PBEsol on HSE06 geometries run on 4H-SiC, interstitial H atom complexed with a vanadium-for-Si substitution, 4H polytype, charge 0, spin 1, on the quasi-cubic site of Si, about Cs symmetry, nucleus: V with 1 H at 1.74 Å and 5 C at 1.97 to 2.54 Å, part of the defect and with the most spin (remark: not checked against measurements) finished: quadrupole coupling eQVzz/h of ⁵¹V = -6.40 MHz